DFT results

GGA-PBEsol run on Ti2CoNi3Si6 (Amm2), +2% uniaxial strain along [001] finished: volume per atom = 13.7 Å3/atom
PET-OMat-S (machine-learned potential) run on Nb2NiO8Sn (C2/m, No. 12), (001) biaxial strain, ε = +1% finished: strain-induced change in total energy = 1.801 meV/atom, average in-plane stress (tensile positive) = 2.000 GPa
PET-MAD-S 1.6 (machine-learned potential) run on NiSi4Ti3 (Pm, No. 6), (001) biaxial strain, ε = +1% finished: strain-induced change in total energy = 1.893 meV/atom, average in-plane stress (tensile positive) = 2.024 GPa
GGA-PBE run on MoNb2O8W (C2/m, No. 12) finished: ΔHf = -2.17 eV/atom
MACE-MPA-0 (machine-learned potential) run on Mg3SeTe2 (P-3m1, No. 164) (remark: without LO-TO splitting) finished: ω_max(Γ) = 267 cm^-1
GGA-PBEsol run on CoFe2Ni (I-4m2, No. 119), +1.2% uniaxial deformation along [110] finished: N(E) within ~0.2 eV of EF = 0.893 states/eV per atom, Fermi velocity averaged over the Fermi surface = 2.825 10⁵ m/s, spin polarization near the Fermi level = -47.21 %, maximum atom-resolved spin moment = 2.542 μ_B, strain-induced change in total energy = 1.121 meV/atom, uniaxial normal stress (compression negative) = 2.967 GPa
GGA-PBE run on Cr3MoO8 (P2/m, No. 10), ε = -2.4% along [001], all other strain components zero finished: N(E) within ~0.4 eV of EF = 0.318 states/eV per atom, spin polarization near the Fermi level = 63.26 %, maximum atom-resolved spin moment = 2.474 μ_B
PBE0@PBE run on GeO8SiSn2 (Cmmm, No. 65), (010) biaxial strain, ε = -1.5% finished: calculated smallest direct gap = 4.450 eV